Calculated properties

r2SCAN+U run on Na32Mn7SnO32 (#1) finished: G = 28 GPa, E = 72 GPa